Simulation summary

In<sub>2</sub>Zr<sub>3</sub>Lu (No. 164) by DFT (r2SCAN) (remark: without LO-TO splitting) → highest-frequency Γ mode without LO–TO splitting 195 cm^-1
Cs2Se2O5 (P1) by DFT (PBEsol) (remark: doubtful) → directionally averaged hole effective mass (harmonic mean) 6.322 m₀
TiMoGeC3 (P3m1), -1.6% biaxial strain in the (0001) plane by OFR2 → mean density of states in a window of roughly ±0.4 eV centred on E<sub>F</sub> 0.200 states/eV per atom
Ti3MoNi2 (P4/mmm) by DFT (r2SCAN) → mass density 6.971 g cm⁻³, ⟨d<sub>NN</sub>⟩ 2.620 angstrom, lattice parameter a 3.108 angstrom, c-axis length 8.800 angstrom, mean bond length between the Ni site and its 14 nearest neighbours 2.804 angstrom
LaCuTe (P-6m2) by HSE12 → V/N 24 A^3/atom
Zr<sub>4</sub>PN<sub>3</sub> (No. 221) by DFT (PBEsol) → V/N 13 A^3/atom
CdGaZn<sub>2</sub>Li (No. 119) by AM05 → ΔH<sub>f</sub> 0.0 eV/atom
Pd<sub>3</sub>NiCo<sub>2</sub>Fe<sub>6</sub> (No. 12) by DFT (PBEsol) → Fe<sub>2</sub>NiPd–Fe<sub>2</sub>CoPd mixing energy (Cmmm endmembers as reference) 1.911 meV per atom, Poisson's ratio from the Hill-averaged bulk and shear moduli 0.324, polycrystalline longitudinal sound velocity 5.782 km/s, polycrystalline transverse sound velocity 2.953 km/s, θ<sub>D</sub> from the mean sound velocity 429.4 K